[MACE-MPA-0 (machine-learned potential)] trigonal lanthanum yttrium scandium oxide (LaY2ScO6) [P3m1, #156]: minimum optical phonon frequency ω_min at the Γ point (imaginary modes negative) = 61.90 cm⁻¹
[PET-OMat-S (machine-learned potential)] rhombohedral Ga6AlSb3As4 [R3m, #160]: minimum optical phonon frequency ω_min at the Γ point (imaginary modes negative) = 28.94 cm⁻¹
[MACE-MPA-0 (machine-learned potential)] 1T-PtTe2, under biaxial strain of -1.5% in the (10-10) plane, other dimensions fixed: minimum optical phonon frequency ω_min at the Γ point (imaginary modes negative) = 100.0 cm⁻¹
[PET-OMAD-S (machine-learned potential)] hexagonal silver cadmium carbide (AgCdC12) [P6/mmm, #191]: minimum optical phonon frequency ω_min at the Γ point (imaginary modes negative) = -41.17 cm⁻¹
[GFN1-xTB (tight binding)] rhombohedral Bi2Se3 [R-3m, #166], under biaxial strain of +1% in the (0001) plane: minimum optical phonon frequency ω_min at the Γ point (imaginary modes negative) = 46.14 cm⁻¹
[PET-OMat-S (machine-learned potential)] GeSe2 [I-42d], +1.5% uniaxial strain along [001]: minimum optical phonon frequency ω_min at the Γ point (imaginary modes negative) = 46.73 cm⁻¹
[DFT-PBEsol] Ge2SSe, 2D slab, ε = +4% along the shortest lattice translation, zero transverse strain: minimum optical phonon frequency ω_min at the Γ point (imaginary modes negative) = 58.27 cm⁻¹
[DFT-PBEsol] trigonal Cd2SSe [P3m1, #156], under biaxial strain of -4.5% in the (0001) plane: minimum optical phonon frequency ω_min at the Γ point (imaginary modes negative) = 31.74 cm⁻¹
[DFT-PBEsol] hexagonal molybdenum ruthenium silicide (MoRuSi) [P-62m, #189]: minimum optical phonon frequency ω_min at the Γ point (imaginary modes negative) = 95.62 cm⁻¹
[DFT-PBE] zinc-blende GaSb [F-43m, #216], +2% uniaxial strain parallel to [110]: minimum optical phonon frequency ω_min at the Γ point (imaginary modes negative) = 204.7 cm⁻¹
[DFT-r2SCAN] tetragonal sodium magnesium arsenide (NaMgAs) [P4/nmm, #129], -1.5% uniaxial strain parallel to [100]: minimum optical phonon frequency ω_min at the Γ point (imaginary modes negative) = 83.98 cm⁻¹, mean high-frequency relative permittivity = 6.652, direction-averaged n(0) = 2.579
[PET-OMAD-S (machine-learned potential)] hexagonal barium aluminum germanide (BaAlGe) [P-6m2, #187], under biaxial strain of +2.25% in the (0001) plane: minimum optical phonon frequency ω_min at the Γ point (imaginary modes negative) = 48.28 cm⁻¹
[PET-OMat-S (machine-learned potential)] rhombohedral Ru4Ge3Si [R3, #146]: minimum optical phonon frequency ω_min at the Γ point (imaginary modes negative) = 114.4 cm⁻¹
[PBE+D3(BJ)] Ga2TeSe [P-3m1], -0.75% uniaxial strain along [1-100]: minimum optical phonon frequency ω_min at the Γ point (imaginary modes negative) = 19.39 cm⁻¹
[PET-MAD-S 1.6 (machine-learned potential)] rhombohedral gallium aluminum antimonide (GaAlSb2) [R3m, #160], under biaxial strain of +1.5% in the (0001) plane: minimum optical phonon frequency ω_min at the Γ point (imaginary modes negative) = 45.98 cm⁻¹
[DFT-PBE] MgF2 [Pbcn]: minimum optical phonon frequency ω_min at the Γ point (imaginary modes negative) = 142.6 cm⁻¹, mean high-frequency relative permittivity = 1.986, direction-averaged n(0) = 1.409 [observed: MgF2 (P42/mnm): refractive index 1.38 (approximate); MgF2 (rutile, P42/mnm): electronic permittivity 1.9]
[CHGNet 0.3.0 (machine-learned potential)] wurtzite GaP, under biaxial strain of -1% in the (10-10) plane: minimum optical phonon frequency ω_min at the Γ point (imaginary modes negative) = 60.74 cm⁻¹
[CHGNet 0.3.0 (machine-learned potential)] cubic calcium gold arsenide (Ca2AuAs) [Fm-3m, #225]: minimum optical phonon frequency ω_min at the Γ point (imaginary modes negative) = 37.38 cm⁻¹
[PET-OMAD-S (machine-learned potential)] tetragonal RuCuAl intermetallic [I4mm, #107]: minimum optical phonon frequency ω_min at the Γ point (imaginary modes negative) = 195.9 cm⁻¹
[PET-MAD-S 1.6 (machine-learned potential)] monoclinic tantalum tungsten molybdenum phosphide (TaWMoP3) [Cm, #8]: minimum optical phonon frequency ω_min at the Γ point (imaginary modes negative) = 121.8 cm⁻¹
[WC] TaS2, sheet: minimum optical phonon frequency ω_min at the Γ point (imaginary modes negative) = 222.0 cm⁻¹
[SevenNet-l3i5 (machine-learned potential)] Co5Ni3Ge4 [Pmm2] (remark: doubtful: it relaxed to a cell whose proportions differ from the given one's by over 8%): minimum optical phonon frequency ω_min at the Γ point (imaginary modes negative) = -91.79 cm⁻¹
[DFT-PBE] BN, 2D slab, ε_biax = +1.6% in plane: minimum optical phonon frequency ω_min at the Γ point (imaginary modes negative) = 806.1 cm⁻¹
[DFT-PBEsol] cubic Mg2Pb intermetallic [Fm-3m, #225], -3% uniaxial strain parallel to [001]: minimum optical phonon frequency ω_min at the Γ point (imaginary modes negative) = 174.1 cm⁻¹
[PW91] tetragonal NiCuAl2 intermetallic [P4/mmm, #123], under biaxial strain of +1.2% in the (001) plane: minimum optical phonon frequency ω_min at the Γ point (imaginary modes negative) = 137.9 cm⁻¹
[DFT-PBEsol] tetragonal Sn2SSe [P4/mmm, #123]: minimum optical phonon frequency ω_min at the Γ point (imaginary modes negative) = -62.35 cm⁻¹
[DFT-PBEsol] half-Heusler TiCoSb, under biaxial strain of -3% in the (111) plane: minimum optical phonon frequency ω_min at the Γ point (imaginary modes negative) = 247.5 cm⁻¹, mean high-frequency relative permittivity = 19.58, direction-averaged n(0) = 4.425
[DFT (LDA)] orthorhombic cesium lead tin iodide (Cs2PbSnI6) [Pmc2_1, #26]: minimum optical phonon frequency ω_min at the Γ point (imaginary modes negative) = 20.04 cm⁻¹
[DFT-PBE] hexagonal GaN: minimum optical phonon frequency ω_min at the Γ point (imaginary modes negative) = 133.5 cm⁻¹
[SevenNet-0 (machine-learned potential)] orthorhombic strontium hafnium titanium oxide (Sr2HfTiO6) [Pmm2, #25]: minimum optical phonon frequency ω_min at the Γ point (imaginary modes negative) = -146.3 cm⁻¹
[PET-MAD-S 1.6 (machine-learned potential)] tetragonal Hf2Si3Ge5 [I-4m2, #119]: minimum optical phonon frequency ω_min at the Γ point (imaginary modes negative) = -27.14 cm⁻¹
[PET-OMat-S (machine-learned potential)] Zintl phase NaIn: minimum optical phonon frequency ω_min at the Γ point (imaginary modes negative) = 75.94 cm⁻¹